Computed values

| formula | space group | system | method | ionization energy [eV] |
|---|---|---|---|---|
| tetragonal BeGa2S4(100) slab | I-4 | - | GGA-PBEsol | 6.19 |
| tetragonal Zn2SiSe4(101) slab | I-42m | - | r²SCAN+rVV10 | 6.03 |
| α-Pb3V2O8 | C2 | (001) surface | r²SCAN | 5.87 |
| hexagonal delafossite YCuO2(10-10) slab | - | - | r²SCAN+U+rVV10 | 5.20 |